Relaxed structures from a DFT study of interstitial K near the interface of SiO2 on Si3N4

They can include metastable forms and reference structures, such as a clean host or a free molecule. Learned potentials proposed many of the starting structures, and made any amorphous part.

A periodic cell (H11KN81O75Si97, net moment 1 μB), relaxed in r2SCAN:
265
Lattice="11.3 0 0 0 11.3 0 0.0291 0.0511 25.4063" pbc="T T T"
Si 1.069 7.932 0.013
O 6.313 10.116 0.133
Si 6.879 8.598 0.24
O 9.012 5.883 0.331
N 1.79 6.447 0.348
Si 3.233 9.704 0.329
O 10.521 10.569 0.317
N 10.719 7.824 0.382
Si 9.645 2.221 0.702
O 5.001 5.885 0.78
N 4.194 8.329 0.811
O 11.102 2.917 0.917
N 1.689 9.248 0.9
Si 1.168 1.982 1.064
Si 6.119 4.76 1.114
N 3.794 11.114 1.095
N 8.327 3.082 1.3
Si 5.529 10.886 1.29
Si 3.476 3.803 1.355
Si 10.011 6.585 1.421
N 6.284 1.018 1.608
O 2.569 2.501 1.673
N 5.089 3.48 1.733
N 9.268 0.833 1.812
N 6.647 7.924 1.808
Si 10.635 11.101 1.902
N 11.203 5.476 1.996
Si 1.526 6.104 1.984
Si 7.786 1.575 2.082
N 0.689 0.848 2.212
N 2.718 4.949 2.346
N 7.127 5.26 2.428
Si 5.049 8.37 2.377
Si 1.327 9.145 2.616
Si 5.524 2.119 2.739
Si 8.052 3.87 2.824
N 10.996 9.726 2.844
N 5.232 10.007 2.791
N 9.164 7.097 2.89
Si 3.78 10.967 2.902
Si 7.407 6.905 2.971
H 10.274 9.033 3.007
N 1.504 7.491 3.097
N 7.086 2.521 3.412
Si 10.995 4.593 3.478
H 3.662 6.807 3.457
N 2.403 10.142 3.529
N 4.339 1.188 3.623
N 0.897 3.406 3.739
N 4.419 7.438 3.673
Si 0.722 1.678 3.838
N 9.501 3.829 3.756
Si 2.418 4.227 3.879
H 9.754 1.907 4.133
N 10.467 1.254 4.425
Si 9.683 6.714 4.548
N 11.181 5.973 4.638
N 6.832 7.393 4.573
N 2.461 5.585 4.839
Si 1.401 6.845 4.775
N 1.973 1.115 4.884
N 3.544 3.464 4.859
Si 3.549 1.821 5.075
N 8.442 5.562 5.094
Si 1.899 10.695 5.118
H 7.441 2.426 5.233
Si 5.245 7.176 5.166
Si 9.025 4.028 5.483
N 0.325 10.408 5.675
Si 10.279 0.31 5.785
N 9.284 7.783 5.845
Si 7.794 6.855 5.923
N 8.095 2.691 5.976
N 4.916 5.649 5.996
Si 3.41 4.798 6.084
N 1.846 7.703 6.221
N 3.074 10.136 6.257
N 8.919 10.682 6.279
H 10.828 5.037 6.427
H 5.546 10.657 6.436
N 5.061 8.261 6.553
N 4.17 1.527 6.656
N 10.137 4.348 6.696
Si 3.354 8.511 6.808
Si 9.299 9.088 6.904
Si 4.283 11.14 6.985
N 10.739 0.865 7.309
N 2.223 5.182 7.417
Si 5.811 5.264 7.424
N 7.023 6.567 7.402
Si 0.363 10.652 7.385
Si 7.47 2.487 7.573
N 6.124 3.566 7.665
Si 1.811 6.794 7.76
N 7.701 9.164 7.754
Si 7.98 10.902 7.761
N 6.807 0.871 7.91
Si 6.331 8.138 7.855
Si 4.561 2.734 7.96
N 10.761 9.303 7.963
N 1.627 0.223 8.163
N 0.536 3.176 8.306
Si 10.22 3.817 8.284
N 3.156 7.696 8.341
Si 0.523 1.511 8.421
N 8.928 2.711 8.533
Si 1.903 4.087 8.671
N 4.214 10.872 8.711
N 3.172 3.072 8.924
N 4.925 5.555 8.854
N 0.568 6.975 8.974
Si 5.648 0.455 9.225
N 8.875 11.172 9.209
Si 0.233 8.627 9.32
Si 4.296 7.017 9.445
Si 2.602 10.984 9.45
N 5.608 8.166 9.468
Si 9.406 1.469 9.614
N 10.181 4.893 9.621
H 5.304 4.995 9.611
N 5.089 1.946 9.667
N 1.692 9.564 9.89
N 11.09 1.266 9.99
N 1.661 4.84 10.218
H 9.335 4.86 10.17
Si 0.216 5.765 10.231
N 6.434 10.704 10.309
Si 3.575 2.305 10.414
N 2.426 0.983 10.708
Si 8.029 11.2 10.685
Si 5.842 9.183 10.83
N 10.893 8.714 10.913
N 8.433 1.596 11.007
N 3.847 6.503 11.044
H 8.777 7.086 11.072
Si 0.667 0.866 11.382
Si 2.904 5.028 11.371
Si 1.169 9.228 11.484
N 3.662 3.489 11.731
Si 9.962 7.574 11.788
N 11.141 6.276 11.872
O 7.013 8.769 11.928
N 4.447 9.201 11.924
N 8.69 10.764 12.243
Si 3.753 7.654 12.318
N 0.938 10.685 12.31
N 2.025 8.028 12.432
Si 9.078 1.172 12.509
N 10.779 1.598 12.615
O 2.224 5.431 12.812
O 5.627 4.758 12.933
Si 1.136 6.625 12.952
Si 7.417 9.955 13.003
N 6.072 11.083 13.065
Si 4.54 3.558 13.247
N 9.622 8.2 13.348
Si 4.591 10.266 13.327
H 10.159 9.046 13.516
O 5.423 2.272 13.623
O 3.249 11.151 13.571
O 8.052 1.631 13.716
N 4.66 7.069 13.763
Si 1.687 10.757 13.828
Si 6.019 5.985 13.91
O 7.469 6.776 13.909
Si 6.509 1.162 13.984
Si 0.119 1.893 14.139
O 1.229 3.061 14.167
O 0.819 6.879 14.541
Si 8.418 7.973 14.532
O 3.623 3.77 14.63
O 0.893 0.566 14.67
O 1.509 9.438 14.72
N 7.563 9.462 14.66
N 4.835 9.561 14.92
O 10.287 2.24 15.227
O 6.213 5.181 15.326
Si 4.512 7.929 15.252
Si 2.268 3.289 15.397
O 6.382 0.547 15.506
Si 1.525 8.018 15.466
Si 6.28 10.203 15.632
O 3.045 7.628 15.851
O 9.11 7.79 15.989
O 2.451 1.878 16.246
O 1.51 4.345 16.438
O 5.62 7.411 16.356
Si 6.329 5.984 16.715
Si 10.257 1.997 16.811
O 10.488 5.784 16.834
O 0.811 8.225 16.902
O 8.77 1.519 17.164
Si 9.296 6.795 17.238
O 0.103 0.971 17.285
O 6.186 9.949 17.252
Si 1.711 0.896 17.356
Si 0.204 4.653 17.378
O 7.817 6.116 17.367
O 1.986 10.569 17.482
O 10.57 3.362 17.595
O 5.475 5.124 17.749
Si 1.228 9.254 18.089
O 4.703 2.77 18.372
Si 7.983 1.77 18.538
O 7.295 3.238 18.581
Si 5.852 10.747 18.619
O 6.848 0.685 18.744
O 2.283 1.556 18.733
Si 5.816 3.896 18.72
O 9.691 7.503 18.675
O 11.111 9.726 18.743
O 4.394 0.131 18.763
O 0.627 5.101 18.872
Si 3.849 1.617 19.123
O 2.075 8.387 19.21
Si 9.998 8.857 19.525
O 9.058 1.487 19.713
O 8.585 9.582 19.783
O 6.047 9.808 19.943
O 5.749 4.596 20.176
O 3.814 6.521 20.194
Si 0.778 4.909 20.452
Si 2.502 7.447 20.472
O 3.956 2.071 20.675
O 1.871 3.757 20.691
O 1.302 6.397 20.944
Si 7.381 9.813 20.861
Si 4.834 5.583 21.066
O 10.629 8.749 21.054
Si 8.961 0.968 21.236
O 10.686 4.509 21.285
Si 3.161 3.2 21.504
O 7.678 11.29 21.516
O 10.259 0.076 21.61
O 2.874 8.415 21.729
O 8.946 2.379 22.043
O 3.993 4.517 21.96
O 5.772 6.529 21.956
O 7.316 8.658 22.004
Si 10.871 9.988 22.134
O 1.151 10.261 22.367
Si 10.053 3.485 22.453
O 2.671 2.438 22.814
K 10.632 6.73 22.809
Si 6.785 7.374 22.876
O 11.305 2.639 22.982
Si 2.22 9.201 22.974
O 8.056 6.415 23.271
O 10.172 9.417 23.48
Si 1.421 2.907 23.692
O 9.363 4.343 23.656
O 1.439 4.606 23.739
O 1.295 8.142 23.807
O 3.675 6.508 24.004
O 3.242 9.81 24.071
N 6.107 7.758 24.386
Si 8.293 5.292 24.461
Si 2.545 5.472 24.603
H 9.535 1.815 24.724
O 1.512 1.839 24.901
O 6.899 4.693 25.023
Si 4.703 7.135 25.139
Si 9.969 9.26 25.095
O 3.332 4.193 25.198
O 8.444 8.855 25.28

A periodic cell (H11KN81O75Si97, net moment 1 μB), relaxed in r2SCAN:
265
Lattice="11.3 0 0 0 11.3 0 0.0291 0.0511 25.4063" pbc="T T T"
Si 1.074 7.96 0.002
O 6.319 10.151 0.136
Si 6.878 8.63 0.243
O 9.009 5.909 0.337
N 1.803 6.478 0.344
Si 3.233 9.745 0.317
O 10.508 10.601 0.319
N 10.725 7.851 0.383
Si 9.645 2.256 0.703
O 4.992 5.925 0.796
N 4.193 8.373 0.82
O 11.101 2.95 0.929
N 1.685 9.291 0.878
Si 1.163 2.008 1.07
Si 6.112 4.8 1.117
N 3.796 11.159 1.084
N 8.324 3.116 1.295
Si 3.478 3.819 1.333
Si 5.528 10.926 1.284
Si 10.015 6.612 1.415
N 6.281 1.057 1.61
O 2.573 2.521 1.669
N 5.088 3.516 1.738
N 9.266 0.871 1.823
N 6.645 7.969 1.822
Si 10.625 11.134 1.901
N 11.211 5.504 1.987
Si 1.534 6.134 1.973
Si 7.785 1.613 2.081
N 0.682 0.879 2.221
N 2.715 4.956 2.329
N 7.124 5.292 2.429
Si 5.049 8.424 2.387
Si 1.322 9.2 2.59
Si 5.529 2.16 2.738
Si 8.055 3.905 2.82
N 10.99 9.761 2.838
N 5.228 10.065 2.794
N 9.166 7.112 2.89
Si 3.775 11.029 2.893
Si 7.409 6.935 2.965
H 10.277 9.058 2.997
N 1.491 7.545 3.069
N 7.087 2.56 3.413
Si 10.997 4.613 3.458
H 3.641 6.898 3.487
N 2.402 10.19 3.505
N 4.323 1.268 3.631
N 0.896 3.422 3.735
N 9.512 3.843 3.738
N 4.431 7.489 3.693
Si 0.722 1.691 3.853
Si 2.4 4.242 3.86
H 9.741 1.871 4.144
N 10.48 1.261 4.457
Si 9.68 6.716 4.543
N 11.186 5.994 4.625
N 6.85 7.388 4.582
N 2.448 5.675 4.725
Si 1.368 6.921 4.738
N 1.984 1.14 4.9
N 3.458 3.526 4.986
Si 3.546 1.863 5.119
N 8.456 5.55 5.104
Si 1.92 10.712 5.113
H 7.446 2.442 5.236
Si 5.268 7.211 5.178
Si 9.056 4.018 5.475
N 0.357 10.397 5.669
Si 10.314 0.3 5.812
N 9.297 7.771 5.846
Si 7.813 6.845 5.931
N 8.116 2.689 5.969
Si 3.336 4.99 5.969
N 4.899 5.661 6.018
N 1.874 7.699 6.214
N 3.121 10.131 6.208
H 5.611 10.697 6.266
N 8.957 10.66 6.287
H 10.872 5.008 6.409
N 5.097 8.277 6.564
N 4.225 1.525 6.664
N 10.196 4.302 6.668
Si 3.383 8.522 6.81
Si 9.336 9.067 6.915
Si 4.367 11.111 6.91
N 10.778 0.831 7.338
N 2.299 5.158 7.364
Si 5.83 5.255 7.438
N 7.033 6.547 7.4
Si 0.397 10.622 7.39
Si 7.521 2.462 7.571
N 6.115 3.533 7.627
Si 1.845 6.78 7.749
N 7.737 9.142 7.764
Si 8.041 10.882 7.781
N 6.848 0.838 7.896
Si 6.361 8.13 7.88
N 10.801 9.261 7.948
N 1.673 0.175 8.148
Si 4.722 2.544 8.077
N 0.633 3.124 8.245
Si 10.297 3.753 8.255
N 3.194 7.668 8.32
Si 0.57 1.459 8.473
N 8.974 2.675 8.525
Si 1.991 4.037 8.628
N 4.302 10.782 8.615
N 4.936 5.529 8.849
N 3.322 3.091 8.873
N 0.597 6.936 8.937
Si 5.703 0.343 9.207
N 8.922 11.148 9.229
Si 0.28 8.597 9.316
Si 2.676 10.926 9.416
Si 4.317 6.995 9.451
N 5.634 8.127 9.48
N 10.24 4.837 9.581
H 5.274 4.945 9.606
Si 9.453 1.452 9.665
N 5.175 1.851 9.662
N 1.738 9.514 9.872
N 11.136 1.297 10.036
N 1.723 4.818 10.149
H 9.42 4.741 10.163
Si 0.257 5.723 10.198
N 6.475 10.627 10.302
Si 3.639 2.243 10.397
N 2.614 0.889 10.599
Si 8.054 11.165 10.699
N 10.912 8.698 10.89
Si 5.85 9.133 10.859
N 8.398 1.565 11.001
N 3.861 6.482 11.036
H 8.798 7.068 11.018
Si 2.928 4.995 11.345
Si 0.744 1.071 11.522
Si 1.171 9.269 11.478
N 3.691 3.459 11.691
N 11.16 6.249 11.824
Si 9.976 7.552 11.753
N 4.437 9.173 11.917
O 7 8.721 11.964
Si 3.737 7.633 12.315
N 0.933 10.724 12.287
N 8.642 10.751 12.276
N 2.02 8.022 12.419
Si 8.979 1.176 12.553
N 10.601 1.614 12.697
O 2.223 5.409 12.768
Si 1.139 6.61 12.922
O 5.603 4.707 12.962
Si 7.376 9.935 13.022
N 6.025 11.052 13.066
Si 4.486 3.527 13.259
N 9.607 8.161 13.318
Si 4.547 10.238 13.331
H 10.138 9.011 13.489
O 3.222 11.129 13.597
O 7.925 1.647 13.726
O 5.302 2.211 13.661
N 4.639 7.034 13.76
Si 1.638 10.786 13.818
Si 5.996 5.948 13.921
O 7.449 6.733 13.908
Si 6.416 1.128 14.005
Si 0.039 1.917 14.149
O 1.126 3.114 14.219
O 0.798 6.864 14.508
Si 8.402 7.937 14.51
O 3.553 3.777 14.619
O 0.851 0.594 14.672
O 1.439 9.447 14.7
N 7.535 9.423 14.669
N 4.805 9.524 14.919
Si 4.473 7.898 15.244
O 10.245 2.259 15.288
O 6.183 5.163 15.347
Si 2.205 3.299 15.408
Si 1.48 8.023 15.432
O 6.321 0.5 15.522
Si 6.245 10.156 15.644
O 2.996 7.621 15.823
O 9.102 7.755 15.966
O 2.412 1.887 16.255
O 5.568 7.392 16.366
O 1.494 4.355 16.485
Si 6.293 5.978 16.729
Si 10.239 1.992 16.857
O 10.443 5.753 16.856
O 0.779 8.217 16.883
O 8.749 1.509 17.201
Si 9.266 6.787 17.237
O 0.075 0.948 17.316
O 6.158 9.918 17.27
Si 1.684 0.889 17.353
Si 0.178 4.646 17.41
O 7.778 6.13 17.382
O 1.972 10.559 17.469
O 10.574 3.34 17.671
O 5.443 5.121 17.771
Si 1.207 9.244 18.066
O 4.679 2.763 18.384
Si 7.952 1.766 18.56
O 7.265 3.234 18.6
Si 5.829 10.734 18.627
O 2.26 1.538 18.738
Si 5.788 3.891 18.734
O 9.659 7.514 18.67
O 11.099 9.722 18.736
O 4.372 0.12 18.779
O 6.825 0.672 18.761
O 0.598 5.138 18.894
Si 3.823 1.606 19.128
O 2.054 8.376 19.195
Si 9.98 8.865 19.517
O 9.023 1.503 19.744
O 8.573 9.6 19.791
O 6.03 9.804 19.959
O 5.727 4.591 20.193
O 3.805 6.532 20.201
Si 0.761 4.925 20.466
Si 2.49 7.456 20.465
O 3.929 2.071 20.681
O 1.845 3.764 20.701
Si 7.368 9.823 20.867
O 1.299 6.407 20.968
Si 4.818 5.589 21.075
O 10.615 8.765 21.052
Si 8.937 0.979 21.259
O 10.668 4.526 21.304
Si 3.142 3.208 21.504
O 7.66 11.293 21.541
O 10.243 0.094 21.627
O 2.867 8.438 21.714
O 3.967 4.529 21.969
O 5.757 6.532 21.974
O 7.308 8.665 22.011
O 8.928 2.388 22.075
Si 10.861 10.003 22.128
O 1.141 10.281 22.365
Si 10.037 3.499 22.465
O 2.658 2.453 22.822
K 10.619 6.754 22.8
Si 6.774 7.387 22.879
O 11.29 2.658 22.998
Si 2.217 9.223 22.96
O 8.048 6.434 23.278
O 10.172 9.431 23.483
Si 1.41 2.926 23.695
O 9.354 4.358 23.674
O 1.432 4.626 23.752
O 1.299 8.16 23.798
O 3.679 6.54 24.006
O 3.243 9.832 24.06
N 6.105 7.785 24.395
Si 8.287 5.315 24.466
Si 2.55 5.497 24.592
H 9.541 1.837 24.731
O 1.503 1.861 24.909
O 6.887 4.727 25.031
Si 4.698 7.171 25.147
Si 9.969 9.286 25.095
O 3.349 4.218 25.181
O 8.447 8.877 25.297

A periodic cell (H11KN81O75Si97, charge +1), relaxed in r2SCAN:
265
Lattice="11.3 0 0 0 11.3 0 0.0291 0.0511 25.4063" pbc="T T T"
Si 1.059 7.958 0.006
O 6.302 10.151 0.145
Si 6.864 8.631 0.246
O 9.001 5.896 0.337
N 1.788 6.475 0.349
Si 3.218 9.743 0.324
O 10.5 10.598 0.32
N 10.71 7.85 0.387
Si 9.627 2.252 0.701
O 4.98 5.923 0.796
N 4.178 8.369 0.823
O 11.082 2.945 0.937
N 1.671 9.286 0.888
Si 1.147 2.008 1.07
Si 6.099 4.795 1.111
N 3.776 11.155 1.099
N 8.304 3.108 1.297
Si 3.463 3.818 1.339
Si 5.509 10.921 1.294
Si 9.999 6.609 1.413
N 6.261 1.051 1.623
O 2.553 2.522 1.681
N 5.072 3.514 1.744
N 9.25 0.865 1.822
N 6.628 7.968 1.825
Si 10.61 11.13 1.899
N 11.194 5.502 1.995
Si 1.517 6.129 1.977
Si 7.768 1.605 2.083
N 0.669 0.875 2.224
N 2.701 4.956 2.341
N 7.107 5.288 2.429
Si 5.03 8.419 2.387
Si 1.303 9.196 2.595
Si 5.512 2.158 2.745
Si 8.035 3.9 2.816
N 10.972 9.761 2.846
N 5.208 10.058 2.806
N 9.146 7.11 2.892
Si 3.758 11.022 2.903
Si 7.388 6.931 2.962
H 10.258 9.053 2.984
N 1.471 7.541 3.078
N 7.071 2.556 3.419
Si 10.976 4.61 3.461
H 3.618 6.889 3.476
N 2.384 10.182 3.522
N 4.304 1.263 3.648
N 0.874 3.42 3.745
N 9.489 3.84 3.744
N 4.405 7.482 3.692
Si 0.702 1.689 3.847
Si 2.378 4.237 3.865
H 9.72 1.872 4.119
N 10.454 1.264 4.447
Si 9.656 6.717 4.541
N 11.16 5.992 4.636
N 6.823 7.384 4.585
N 2.417 5.667 4.739
Si 1.341 6.916 4.739
N 1.954 1.135 4.914
N 3.431 3.519 5.002
Si 3.52 1.857 5.127
N 8.432 5.551 5.107
Si 1.891 10.708 5.116
H 7.41 2.453 5.224
Si 5.24 7.204 5.171
Si 9.025 4.018 5.471
N 0.322 10.394 5.674
Si 10.275 0.296 5.789
Si 7.785 6.841 5.931
N 9.268 7.772 5.852
N 8.067 2.702 5.972
Si 3.308 4.984 5.975
N 4.87 5.657 6.026
N 1.847 7.695 6.223
N 3.075 10.134 6.244
N 8.914 10.669 6.282
H 10.843 5.007 6.394
H 5.555 10.668 6.413
N 5.063 8.267 6.566
N 4.175 1.525 6.696
N 10.165 4.307 6.67
Si 3.352 8.515 6.812
Si 9.293 9.073 6.909
Si 4.288 11.12 6.977
N 10.738 0.844 7.315
N 2.277 5.16 7.382
Si 5.794 5.259 7.444
N 7.006 6.543 7.406
Si 0.357 10.628 7.386
Si 7.47 2.476 7.566
N 6.064 3.532 7.658
Si 1.822 6.783 7.757
N 7.697 9.149 7.76
Si 7.981 10.886 7.763
N 6.797 0.858 7.928
Si 6.329 8.125 7.871
N 10.76 9.276 7.961
Si 4.675 2.541 8.103
N 1.632 0.195 8.156
N 0.585 3.149 8.275
Si 10.25 3.787 8.26
N 3.163 7.679 8.337
Si 0.531 1.484 8.419
N 8.928 2.702 8.518
Si 1.956 4.052 8.644
N 4.22 10.829 8.704
N 3.264 3.077 8.895
N 4.902 5.533 8.86
N 0.576 6.939 8.955
N 8.882 11.159 9.202
Si 5.665 0.359 9.251
Si 0.234 8.595 9.316
Si 2.597 10.953 9.447
Si 4.294 7.005 9.457
N 5.615 8.135 9.479
Si 9.404 1.458 9.61
N 10.216 4.845 9.607
H 5.27 4.97 9.62
N 5.1 1.849 9.723
N 1.693 9.534 9.883
N 11.09 1.263 9.983
N 1.704 4.818 10.179
H 9.365 4.817 10.152
Si 0.24 5.727 10.222
N 6.469 10.636 10.312
Si 3.569 2.285 10.433
N 2.417 0.979 10.683
Si 8.055 11.167 10.692
N 10.897 8.678 10.906
Si 5.863 9.13 10.86
N 8.434 1.57 11.003
N 3.858 6.487 11.05
H 8.787 7.041 11.065
Si 0.652 0.853 11.386
Si 2.923 5.012 11.367
Si 1.17 9.203 11.483
N 3.677 3.47 11.724
Si 9.968 7.533 11.786
N 11.16 6.241 11.856
O 7.035 8.731 11.949
N 4.46 9.175 11.926
N 8.706 10.742 12.248
Si 3.759 7.635 12.332
N 0.946 10.669 12.294
N 2.029 8.003 12.422
Si 9.081 1.157 12.512
N 10.782 1.586 12.61
O 2.227 5.402 12.797
O 5.623 4.742 12.939
Si 1.145 6.6 12.951
Si 7.433 9.934 13.016
N 6.086 11.062 13.053
Si 4.545 3.538 13.26
N 9.626 8.159 13.346
Si 4.604 10.248 13.33
H 10.187 8.986 13.531
O 3.257 11.132 13.548
O 5.424 2.245 13.61
O 8.054 1.618 13.709
N 4.657 7.05 13.77
Si 1.695 10.741 13.82
Si 6.017 5.964 13.925
O 7.467 6.753 13.919
Si 6.513 1.141 13.981
Si 0.123 1.882 14.141
O 1.229 3.052 14.166
O 0.831 6.861 14.536
Si 8.422 7.947 14.54
O 3.622 3.749 14.627
O 0.901 0.551 14.654
O 1.515 9.416 14.7
N 7.573 9.443 14.667
N 4.843 9.547 14.917
O 10.284 2.219 15.219
O 6.202 5.161 15.339
Si 4.514 7.917 15.259
Si 2.264 3.278 15.404
O 6.387 0.528 15.498
Si 1.528 8.005 15.467
Si 6.286 10.185 15.643
O 3.047 7.62 15.856
O 9.119 7.778 15.992
O 2.443 1.867 16.246
O 1.516 4.343 16.435
O 5.631 7.403 16.352
Si 6.33 5.974 16.725
Si 10.252 1.99 16.809
O 10.494 5.781 16.837
O 0.806 8.224 16.895
O 8.76 1.53 17.159
Si 9.301 6.786 17.247
O 0.095 0.958 17.278
O 6.175 9.943 17.258
Si 1.703 0.89 17.364
Si 0.21 4.649 17.38
O 7.822 6.105 17.365
O 1.982 10.564 17.48
O 10.579 3.355 17.585
O 5.468 5.133 17.766
Si 1.22 9.251 18.088
O 4.686 2.781 18.386
Si 7.973 1.778 18.535
O 7.281 3.243 18.584
Si 5.842 10.752 18.622
O 6.842 0.687 18.734
O 2.27 1.557 18.737
Si 5.805 3.902 18.735
O 9.687 7.5 18.682
O 11.103 9.723 18.738
O 4.385 0.14 18.764
O 0.629 5.096 18.873
Si 3.836 1.622 19.132
O 2.068 8.384 19.206
Si 9.989 8.86 19.526
O 9.05 1.498 19.709
O 8.575 9.582 19.785
O 6.036 9.817 19.946
O 5.742 4.601 20.192
O 3.809 6.528 20.205
Si 0.771 4.915 20.455
Si 2.495 7.452 20.473
O 3.94 2.072 20.686
O 1.858 3.761 20.707
O 1.294 6.404 20.946
Si 7.371 9.825 20.86
Si 4.826 5.589 21.079
O 10.623 8.764 21.057
Si 8.949 0.982 21.231
O 10.673 4.523 21.285
Si 3.152 3.207 21.514
O 7.669 11.302 21.512
O 10.249 0.094 21.611
O 2.862 8.43 21.727
O 8.931 2.393 22.04
O 3.982 4.525 21.973
O 5.758 6.537 21.977
O 7.299 8.677 22.013
Si 10.861 10.007 22.131
Si 10.034 3.502 22.449
O 1.14 10.282 22.371
O 2.658 2.452 22.829
K 10.618 6.747 22.793
Si 6.77 7.396 22.882
O 11.284 2.66 22.993
Si 2.211 9.221 22.968
O 8.045 6.447 23.284
O 10.16 9.436 23.482
Si 1.403 2.927 23.692
O 9.339 4.358 23.656
O 1.424 4.628 23.748
O 1.287 8.161 23.804
O 3.666 6.54 24.009
O 3.233 9.833 24.07
N 6.094 7.788 24.398
Si 8.278 5.314 24.459
Si 2.537 5.497 24.594
H 9.526 1.837 24.727
O 1.49 1.867 24.912
O 6.878 4.726 25.028
Si 4.687 7.17 25.147
Si 9.956 9.286 25.093
O 3.331 4.217 25.189
O 8.434 8.88 25.303
